First-principles data

Q: What does transition-state theory on optB88-vdW//r²SCAN+rVV10 (no better than guessing on published processes) give for the initial uptake of (cyclopentadienyl)tris(dimethylamido)hafnium with no inhibitor on bare Cu(111) versus β-Si3N4(0001) with 6.0 Cl and 6.0 NH per nm² (gas-phase precursor at a pressure of 10 Pa) (remark: r2SCAN+rVV10 missed its lab check on sticking probabilities; first steps on ideal surfaces, not a film's selectivity; the limits are for a further step that takes 1 s or no time; this approach missed its lab check on selectivity; uptake on Cu(111) may be too high; uptake on chlorinated Si3N4 may be too high)?
A: The lower limit of log10 of the uptake rate on Cu(111) over that on chlorinated Si3N4 (150 °C) is 34.7, the lower limit of log10 of the uptake rate on Cu(111) over that on chlorinated Si3N4 (250 °C) is 29.4, the lower limit of log10 of the uptake rate on Cu(111) over that on chlorinated Si3N4 (350 °C) is 25.3, the upper limit of log10 of the uptake rate on Cu(111) over that on chlorinated Si3N4 (150 °C) is 41.9, the upper limit of log10 of the uptake rate on Cu(111) over that on chlorinated Si3N4 (250 °C) is 35.2 and the upper limit of log10 of the uptake rate on Cu(111) over that on chlorinated Si3N4 (350 °C) is 30.2.